The 12 O atoms (those within 4 Å of the defect) at an O vacancy (charge 0; the missing O was bonded to 2 In and 2 Zn; nearest metals In at 1.5 Å, Zn at 2.3 Å, In at 2.3 Å, Zn at 3.3 Å and Ga at 3.4 Å) in amorphous InGaZnO4 of low density (5.24 g/cm³) was studied in r²SCAN (remark: not checked against measurements; a learned potential made the glass), where its mean O 1s ΔBE (initial state, same atoms, defective minus defect-free) equals 0.01 eV.